Crystal  Case  Functional  Remark  Result
gaseous RuOF2  10 Pa diluted in 100 Pa N<sub>2</sub>  unimolecular rate theory on ωB97M-V//PBE0-D3(BJ)  this method missed its lab check on main-group rates; the fastest channel needs a change of spin, so may be far slower; a ground state's spin is unsure; spin-orbit coupling is treated only roughly  log10 of the upper limit to the total single-step unimolecular decomposition rate in s⁻¹ at 100 °C -41.1; log10 of the upper limit to the total single-step unimolecular decomposition rate in s⁻¹ at 200 °C -29.8; log10 of the upper limit to the total single-step unimolecular decomposition rate in s⁻¹ at 300 °C -22.4; log10 of the upper limit to the total single-step unimolecular decomposition rate in s⁻¹ at 400 °C -17.3
gaseous NiI2  10 Pa diluted in 100 Pa N<sub>2</sub>  unimolecular rate theory on CCSD(T)//PBE0-D3(BJ)  the same calculation in ωB97M-V missed its lab check on main-group rates; the program warned about an electronic state; spin-orbit coupling is treated only roughly  log10 of the upper limit to the total single-step unimolecular decomposition rate in s⁻¹ at 100 °C -19.8; log10 of the upper limit to the total single-step unimolecular decomposition rate in s⁻¹ at 200 °C -13.5; log10 of the upper limit to the total single-step unimolecular decomposition rate in s⁻¹ at 300 °C -9.5; log10 of the upper limit to the total single-step unimolecular decomposition rate in s⁻¹ at 400 °C -6.6; minimum possible temperature for the overall single-step unimolecular decomposition rate to reach 0.01 s⁻¹ 680 °C
gaseous NbF4  10 Pa in 100 Pa of N2  unimolecular rate theory on ωB97M(2)//PBE0-D3(BJ)  the same calculation in ωB97M-V missed its lab check on main-group rates; a ground state's spin is unsure  log10 of the upper limit to the total single-step unimolecular decomposition rate in s⁻¹ at 100 °C -59.7; log10 of the upper limit to the total single-step unimolecular decomposition rate in s⁻¹ at 200 °C -43.5; log10 of the upper limit to the total single-step unimolecular decomposition rate in s⁻¹ at 300 °C -33.1; log10 of the upper limit to the total single-step unimolecular decomposition rate in s⁻¹ at 400 °C -25.9
gaseous IrCl(CO)3  10 Pa diluted in 100 Pa N<sub>2</sub>  unimolecular rate theory on CCSD(T)//PBE0-D3(BJ)  the same calculation in ωB97M-V missed its lab check on main-group rates  log10 of the upper limit to the total single-step unimolecular decomposition rate in s⁻¹ at 100 °C -2.2; log10 of the upper limit to the total single-step unimolecular decomposition rate in s⁻¹ at 200 °C 1.0; log10 of the upper limit to the total single-step unimolecular decomposition rate in s⁻¹ at 300 °C 2.9; log10 of the upper limit to the total single-step unimolecular decomposition rate in s⁻¹ at 400 °C 4.1; minimum possible temperature for the overall single-step unimolecular decomposition rate to reach 0.01 s⁻¹ 105 °C
gaseous SiI3OC(CH3)(CHC(CH3)(O))  10 Pa in 100 Pa of N2  unimolecular rate theory on PBE0-D3(BJ)  the same calculation in ωB97M-V missed its lab check on main-group rates; faster routes may be missing  log10 of the upper limit to the total single-step unimolecular decomposition rate in s⁻¹ at 100 °C -2.7; log10 of the upper limit to the total single-step unimolecular decomposition rate in s⁻¹ at 200 °C 1.4; log10 of the upper limit to the total single-step unimolecular decomposition rate in s⁻¹ at 300 °C 4.0; log10 of the upper limit to the total single-step unimolecular decomposition rate in s⁻¹ at 400 °C 5.7; minimum possible temperature for the overall single-step unimolecular decomposition rate to reach 0.01 s⁻¹ 115 °C
gaseous ZrCp2Cl2  10 Pa diluted in 100 Pa N<sub>2</sub>  unimolecular rate theory on r²SCAN-D4//PBE0-D3(BJ)  the same calculation in ωB97M-V missed its lab check on main-group rates  log10 of the upper limit to the total single-step unimolecular decomposition rate in s⁻¹ at 100 °C -27.6; log10 of the upper limit to the total single-step unimolecular decomposition rate in s⁻¹ at 200 °C -17.3; log10 of the upper limit to the total single-step unimolecular decomposition rate in s⁻¹ at 300 °C -10.7; log10 of the upper limit to the total single-step unimolecular decomposition rate in s⁻¹ at 400 °C -6.1; minimum possible temperature for the overall single-step unimolecular decomposition rate to reach 0.01 s⁻¹ 525 °C
gaseous CH3CH(CH3)NCCHNC(CH3)CH3  10 Pa in 100 Pa of N2  unimolecular rate theory on r²SCAN-D4//PBE0-D3(BJ)  the same calculation in ωB97M-V missed its lab check on main-group rates; faster routes may be missing  log10 of the upper limit to the total single-step unimolecular decomposition rate in s⁻¹ at 100 °C -1.9; log10 of the upper limit to the total single-step unimolecular decomposition rate in s⁻¹ at 200 °C 2.7; log10 of the upper limit to the total single-step unimolecular decomposition rate in s⁻¹ at 300 °C 4.9; log10 of the upper limit to the total single-step unimolecular decomposition rate in s⁻¹ at 400 °C 5.9; minimum possible temperature for the overall single-step unimolecular decomposition rate to reach 0.01 s⁻¹ 100 °C
gaseous CH2NCCH  10 Pa diluted in 100 Pa N<sub>2</sub>  unimolecular rate theory on r²SCAN-D4//PBE0-D3(BJ)  the same calculation in ωB97M-V missed its lab check on main-group rates; faster routes may be missing  log10 of the upper limit to the total single-step unimolecular decomposition rate in s⁻¹ at 100 °C -38.6; log10 of the upper limit to the total single-step unimolecular decomposition rate in s⁻¹ at 200 °C -26.9; log10 of the upper limit to the total single-step unimolecular decomposition rate in s⁻¹ at 300 °C -19.3; log10 of the upper limit to the total single-step unimolecular decomposition rate in s⁻¹ at 400 °C -14.0
gaseous NbH3Cp2  10 Pa diluted in 100 Pa N<sub>2</sub>  unimolecular rate theory on PBE0-D3(BJ)  the same calculation in ωB97M-V missed its lab check on main-group rates; the fastest channel needs a change of spin, so may be far slower  log10 of the upper limit to the total single-step unimolecular decomposition rate in s⁻¹ at 100 °C 4.4; log10 of the upper limit to the total single-step unimolecular decomposition rate in s⁻¹ at 200 °C 5.9; log10 of the upper limit to the total single-step unimolecular decomposition rate in s⁻¹ at 300 °C 6.5; log10 of the upper limit to the total single-step unimolecular decomposition rate in s⁻¹ at 400 °C 6.7
gaseous IrO3  10 Pa diluted in 100 Pa N<sub>2</sub>  unimolecular rate theory on ωB97M(2)//PBE0-D3(BJ)  the same calculation in ωB97M-V missed its lab check on main-group rates  log10 of the upper limit to the total single-step unimolecular decomposition rate in s⁻¹ at 100 °C -43.2; log10 of the upper limit to the total single-step unimolecular decomposition rate in s⁻¹ at 200 °C -31.5; log10 of the upper limit to the total single-step unimolecular decomposition rate in s⁻¹ at 300 °C -23.9; log10 of the upper limit to the total single-step unimolecular decomposition rate in s⁻¹ at 400 °C -18.6
gaseous SiCl3F  10 Pa in 100 Pa of N2  unimolecular rate theory on ωB97M(2)//PBE0-D3(BJ)  the same calculation in ωB97M-V missed its lab check on main-group rates  log10 of the upper limit to the total single-step unimolecular decomposition rate in s⁻¹ at 100 °C -48.4; log10 of the upper limit to the total single-step unimolecular decomposition rate in s⁻¹ at 200 °C -34.8; log10 of the upper limit to the total single-step unimolecular decomposition rate in s⁻¹ at 300 °C -26.1; log10 of the upper limit to the total single-step unimolecular decomposition rate in s⁻¹ at 400 °C -20.1
gaseous CF3C(O)CCOH  10 Pa in 100 Pa of N2  unimolecular rate theory on r²SCAN-D4//PBE0-D3(BJ)  the same calculation in ωB97M-V missed its lab check on main-group rates; faster routes may be missing  log10 of the upper limit to the total single-step unimolecular decomposition rate in s⁻¹ at 100 °C -15.5; log10 of the upper limit to the total single-step unimolecular decomposition rate in s⁻¹ at 200 °C -8.2; log10 of the upper limit to the total single-step unimolecular decomposition rate in s⁻¹ at 300 °C -3.5; log10 of the upper limit to the total single-step unimolecular decomposition rate in s⁻¹ at 400 °C -0.5; minimum possible temperature for the overall single-step unimolecular decomposition rate to reach 0.01 s⁻¹ 345 °C
gaseous MoBr4  10 Pa diluted in 100 Pa N<sub>2</sub>  unimolecular rate theory on ωB97M(2)//PBE0-D3(BJ)  the same calculation in ωB97M-V missed its lab check on main-group rates  log10 of the upper limit to the total single-step unimolecular decomposition rate in s⁻¹ at 100 °C -22.6; log10 of the upper limit to the total single-step unimolecular decomposition rate in s⁻¹ at 200 °C -14.8; log10 of the upper limit to the total single-step unimolecular decomposition rate in s⁻¹ at 300 °C -9.8; log10 of the upper limit to the total single-step unimolecular decomposition rate in s⁻¹ at 400 °C -6.5; minimum possible temperature for the overall single-step unimolecular decomposition rate to reach 0.01 s⁻¹ 620 °C
gaseous MoI3  10 Pa diluted in 100 Pa N<sub>2</sub>  unimolecular rate theory on ωB97M(2)//PBE0-D3(BJ)  the same calculation in ωB97M-V missed its lab check on main-group rates  log10 of the upper limit to the total single-step unimolecular decomposition rate in s⁻¹ at 100 °C -22.1; log10 of the upper limit to the total single-step unimolecular decomposition rate in s⁻¹ at 200 °C -14.9; log10 of the upper limit to the total single-step unimolecular decomposition rate in s⁻¹ at 300 °C -10.3; log10 of the upper limit to the total single-step unimolecular decomposition rate in s⁻¹ at 400 °C -7.2; minimum possible temperature for the overall single-step unimolecular decomposition rate to reach 0.01 s⁻¹ 685 °C
gaseous AlH2Cp  10 Pa diluted in 100 Pa N<sub>2</sub>  unimolecular rate theory on ωB97M(2)//PBE0-D3(BJ)  the same calculation in ωB97M-V missed its lab check on main-group rates  log10 of the upper limit to the total single-step unimolecular decomposition rate in s⁻¹ at 100 °C -17.7; log10 of the upper limit to the total single-step unimolecular decomposition rate in s⁻¹ at 200 °C -11.2; log10 of the upper limit to the total single-step unimolecular decomposition rate in s⁻¹ at 300 °C -7.0; log10 of the upper limit to the total single-step unimolecular decomposition rate in s⁻¹ at 400 °C -4.0; minimum possible temperature for the overall single-step unimolecular decomposition rate to reach 0.01 s⁻¹ 490 °C
gaseous RuCl2(CO)3  10 Pa in 100 Pa of N2  unimolecular rate theory on r²SCAN-D4//PBE0-D3(BJ)  the same calculation in ωB97M-V missed its lab check on main-group rates; faster routes may be missing  log10 of the upper limit to the total single-step unimolecular decomposition rate in s⁻¹ at 100 °C 6.7; log10 of the upper limit to the total single-step unimolecular decomposition rate in s⁻¹ at 200 °C 6.8; log10 of the upper limit to the total single-step unimolecular decomposition rate in s⁻¹ at 300 °C 6.8; log10 of the upper limit to the total single-step unimolecular decomposition rate in s⁻¹ at 400 °C 6.2
gaseous MoO2I2  10 Pa diluted in 100 Pa N<sub>2</sub>  unimolecular rate theory on PBE0-D3(BJ)  the same calculation in ωB97M-V missed its lab check on main-group rates  log10 of the upper limit to the total single-step unimolecular decomposition rate in s⁻¹ at 100 °C -23.3; log10 of the upper limit to the total single-step unimolecular decomposition rate in s⁻¹ at 200 °C -15.4; log10 of the upper limit to the total single-step unimolecular decomposition rate in s⁻¹ at 300 °C -10.5; log10 of the upper limit to the total single-step unimolecular decomposition rate in s⁻¹ at 400 °C -7.0; minimum possible temperature for the overall single-step unimolecular decomposition rate to reach 0.01 s⁻¹ 645 °C
gaseous CHCCHCCHCHO  10 Pa diluted in 100 Pa N<sub>2</sub>  unimolecular rate theory on CCSD(T)//PBE0-D3(BJ)  the same calculation in ωB97M-V missed its lab check on main-group rates; faster routes may be missing  log10 of the upper limit to the total single-step unimolecular decomposition rate in s⁻¹ at 100 °C -21.9; log10 of the upper limit to the total single-step unimolecular decomposition rate in s⁻¹ at 200 °C -13.2; log10 of the upper limit to the total single-step unimolecular decomposition rate in s⁻¹ at 300 °C -7.6; log10 of the upper limit to the total single-step unimolecular decomposition rate in s⁻¹ at 400 °C -3.7; minimum possible temperature for the overall single-step unimolecular decomposition rate to reach 0.01 s⁻¹ 455 °C
gaseous C6H6  10 Pa diluted in 100 Pa N<sub>2</sub>  unimolecular rate theory on ωB97M-V//PBE0-D3(BJ)  this method missed its lab check on main-group rates; faster routes may be missing  log10 of the upper limit to the total single-step unimolecular decomposition rate in s⁻¹ at 100 °C -48.7; log10 of the upper limit to the total single-step unimolecular decomposition rate in s⁻¹ at 200 °C -34.6; log10 of the upper limit to the total single-step unimolecular decomposition rate in s⁻¹ at 300 °C -25.5; log10 of the upper limit to the total single-step unimolecular decomposition rate in s⁻¹ at 400 °C -19.0
gaseous SiI3N(C(CH3)(NCH3))(CH3)  10 Pa in 100 Pa of N2  unimolecular rate theory on ωB97M(2)//PBE0-D3(BJ)  the same calculation in ωB97M-V missed its lab check on main-group rates; faster routes may be missing  log10 of the upper limit to the total single-step unimolecular decomposition rate in s⁻¹ at 100 °C -20.9; log10 of the upper limit to the total single-step unimolecular decomposition rate in s⁻¹ at 200 °C -12.7; log10 of the upper limit to the total single-step unimolecular decomposition rate in s⁻¹ at 300 °C -7.4; log10 of the upper limit to the total single-step unimolecular decomposition rate in s⁻¹ at 400 °C -3.7; minimum possible temperature for the overall single-step unimolecular decomposition rate to reach 0.01 s⁻¹ 460 °C
gaseous RuF3  10 Pa diluted in 100 Pa N<sub>2</sub>  unimolecular rate theory on ωB97M(2)//PBE0-D3(BJ)  the same calculation in ωB97M-V missed its lab check on main-group rates; spin-orbit coupling is treated only roughly  log10 of the upper limit to the total single-step unimolecular decomposition rate in s⁻¹ at 100 °C -30.3; log10 of the upper limit to the total single-step unimolecular decomposition rate in s⁻¹ at 200 °C -21.4; log10 of the upper limit to the total single-step unimolecular decomposition rate in s⁻¹ at 300 °C -15.6; log10 of the upper limit to the total single-step unimolecular decomposition rate in s⁻¹ at 400 °C -11.6
gaseous MoO2F2  10 Pa in 100 Pa of N2  unimolecular rate theory on ωB97M-V//PBE0-D3(BJ)  this method missed its lab check on main-group rates  log10 of the upper limit to the total single-step unimolecular decomposition rate in s⁻¹ at 100 °C -58.1; log10 of the upper limit to the total single-step unimolecular decomposition rate in s⁻¹ at 200 °C -42.4; log10 of the upper limit to the total single-step unimolecular decomposition rate in s⁻¹ at 300 °C -32.4; log10 of the upper limit to the total single-step unimolecular decomposition rate in s⁻¹ at 400 °C -25.4
gaseous WBr4  10 Pa diluted in 100 Pa N<sub>2</sub>  unimolecular rate theory on CCSD(T)//PBE0-D3(BJ)  the same calculation in ωB97M-V missed its lab check on main-group rates  log10 of the upper limit to the total single-step unimolecular decomposition rate in s⁻¹ at 100 °C -26.1; log10 of the upper limit to the total single-step unimolecular decomposition rate in s⁻¹ at 200 °C -17.4; log10 of the upper limit to the total single-step unimolecular decomposition rate in s⁻¹ at 300 °C -11.9; log10 of the upper limit to the total single-step unimolecular decomposition rate in s⁻¹ at 400 °C -8.2; minimum possible temperature for the overall single-step unimolecular decomposition rate to reach 0.01 s⁻¹ 700 °C
gaseous WO2Br  10 Pa diluted in 100 Pa N<sub>2</sub>  unimolecular rate theory on r²SCAN-D4//PBE0-D3(BJ)  the same calculation in ωB97M-V missed its lab check on main-group rates  log10 of the upper limit to the total single-step unimolecular decomposition rate in s⁻¹ at 100 °C -44.6; log10 of the upper limit to the total single-step unimolecular decomposition rate in s⁻¹ at 200 °C -32.5; log10 of the upper limit to the total single-step unimolecular decomposition rate in s⁻¹ at 300 °C -24.7; log10 of the upper limit to the total single-step unimolecular decomposition rate in s⁻¹ at 400 °C -19.3
gaseous ZnF2  10 Pa in 100 Pa of N2  unimolecular rate theory on ωB97M-V//PBE0-D3(BJ)  this method missed its lab check on main-group rates  log10 of the upper limit to the total single-step unimolecular decomposition rate in s⁻¹ at 100 °C -57.7; log10 of the upper limit to the total single-step unimolecular decomposition rate in s⁻¹ at 200 °C -43.2; log10 of the upper limit to the total single-step unimolecular decomposition rate in s⁻¹ at 300 °C -33.8; log10 of the upper limit to the total single-step unimolecular decomposition rate in s⁻¹ at 400 °C -27.2
gaseous WH2Cp2  10 Pa in 100 Pa of N2  unimolecular rate theory on ωB97M(2)//PBE0-D3(BJ)  the same calculation in ωB97M-V missed its lab check on main-group rates; the fastest channel needs a change of spin, so may be far slower  log10 of the upper limit to the total single-step unimolecular decomposition rate in s⁻¹ at 100 °C -8.7; log10 of the upper limit to the total single-step unimolecular decomposition rate in s⁻¹ at 200 °C -2.9; log10 of the upper limit to the total single-step unimolecular decomposition rate in s⁻¹ at 300 °C 0.8; log10 of the upper limit to the total single-step unimolecular decomposition rate in s⁻¹ at 400 °C 3.4; minimum possible temperature for the overall single-step unimolecular decomposition rate to reach 0.01 s⁻¹ 220 °C
gaseous SiClF3  10 Pa diluted in 100 Pa N<sub>2</sub>  unimolecular rate theory on CCSD(T)//PBE0-D3(BJ)  the same calculation in ωB97M-V missed its lab check on main-group rates  log10 of the upper limit to the total single-step unimolecular decomposition rate in s⁻¹ at 100 °C -51.3; log10 of the upper limit to the total single-step unimolecular decomposition rate in s⁻¹ at 200 °C -37.1; log10 of the upper limit to the total single-step unimolecular decomposition rate in s⁻¹ at 300 °C -28.0; log10 of the upper limit to the total single-step unimolecular decomposition rate in s⁻¹ at 400 °C -21.7
gaseous Ti(CH3)2Cp2  10 Pa diluted in 100 Pa N<sub>2</sub>  unimolecular rate theory on ωB97M-V//PBE0-D3(BJ)  this method missed its lab check on main-group rates  log10 of the upper limit to the total single-step unimolecular decomposition rate in s⁻¹ at 100 °C -3.8; log10 of the upper limit to the total single-step unimolecular decomposition rate in s⁻¹ at 200 °C 1.0; log10 of the upper limit to the total single-step unimolecular decomposition rate in s⁻¹ at 300 °C 4.1; log10 of the upper limit to the total single-step unimolecular decomposition rate in s⁻¹ at 400 °C 6.0; minimum possible temperature for the overall single-step unimolecular decomposition rate to reach 0.01 s⁻¹ 130 °C
gaseous Pt(MeCp)(CH3)3  10 Pa diluted in 100 Pa N<sub>2</sub>  unimolecular rate theory on r²SCAN-D4//PBE0-D3(BJ)  the same calculation in ωB97M-V missed its lab check on main-group rates; faster routes may be missing  log10 of the upper limit to the total single-step unimolecular decomposition rate in s⁻¹ at 100 °C -9.1; log10 of the upper limit to the total single-step unimolecular decomposition rate in s⁻¹ at 200 °C -3.2; log10 of the upper limit to the total single-step unimolecular decomposition rate in s⁻¹ at 300 °C 0.7; log10 of the upper limit to the total single-step unimolecular decomposition rate in s⁻¹ at 400 °C 3.4; minimum possible temperature for the overall single-step unimolecular decomposition rate to reach 0.01 s⁻¹ 225 °C
gaseous SiCl2  10 Pa diluted in 100 Pa N<sub>2</sub>  unimolecular rate theory on CCSD(T)//PBE0-D3(BJ)  the same calculation in ωB97M-V missed its lab check on main-group rates  log10 of the upper limit to the total single-step unimolecular decomposition rate in s⁻¹ at 100 °C -49.0; log10 of the upper limit to the total single-step unimolecular decomposition rate in s⁻¹ at 200 °C -36.6; log10 of the upper limit to the total single-step unimolecular decomposition rate in s⁻¹ at 300 °C -28.6; log10 of the upper limit to the total single-step unimolecular decomposition rate in s⁻¹ at 400 °C -23.0
gaseous MoF3  10 Pa in 100 Pa of N2  unimolecular rate theory on r²SCAN-D4//PBE0-D3(BJ)  the same calculation in ωB97M-V missed its lab check on main-group rates  log10 of the upper limit to the total single-step unimolecular decomposition rate in s⁻¹ at 100 °C -59.5; log10 of the upper limit to the total single-step unimolecular decomposition rate in s⁻¹ at 200 °C -44.2; log10 of the upper limit to the total single-step unimolecular decomposition rate in s⁻¹ at 300 °C -34.2; log10 of the upper limit to the total single-step unimolecular decomposition rate in s⁻¹ at 400 °C -27.3
gaseous cyclo[C(CH2CH3)CH2CH2CH2CH2CH]  10 Pa diluted in 100 Pa N<sub>2</sub>  unimolecular rate theory on ωB97M-V//PBE0-D3(BJ)  this method missed its lab check on main-group rates; faster routes may be missing  log10 of the upper limit to the total single-step unimolecular decomposition rate in s⁻¹ at 100 °C -24.1; log10 of the upper limit to the total single-step unimolecular decomposition rate in s⁻¹ at 200 °C -15.8; log10 of the upper limit to the total single-step unimolecular decomposition rate in s⁻¹ at 300 °C -9.9; log10 of the upper limit to the total single-step unimolecular decomposition rate in s⁻¹ at 400 °C -5.6; minimum possible temperature for the overall single-step unimolecular decomposition rate to reach 0.01 s⁻¹ 515 °C